Within DFT (LDA), Zr3GeO8 (space group P-43m) is found to have a formation energy of -3.43 eV/atom.

Within DFT (r2SCAN), Ba₂TiPtO₆ (space group Fm3̄m, #225) (in the Ba₂ZrPtO₆ lattice) is found to have a mean distance to the nearest neighbour of 2.207 Å and a mean distance from the Ti site to its 6 nearest neighbours of 2.024 Å.

VNb₄ (space group C2/m, #12) was studied in HSEsol (remark: doubtful: it relaxed to a cell whose proportions differ from the given one's by over 8%), where its calculated band gap equals 0.00 eV.

Within MACE-MPA-0 (machine-learned potential), Li₆NI₃ (space group P3̄m1, #164) is found to have an elastic constant C44 of 19.32 GPa, a Poisson's ratio (Hill average) of 0.238, a longitudinal speed of sound in a polycrystal of 3.747 km/s, a transverse speed of sound in a polycrystal of 2.197 km/s and an elastic Debye temperature of 265.5 K.